Simulation summary

Formula & Symmetry & Theory & Mean radius of the first coordination shell around the indium site [angstrom] \\
\hline
In2Al2NP3 & C2 & HSE06 & 2.252 \\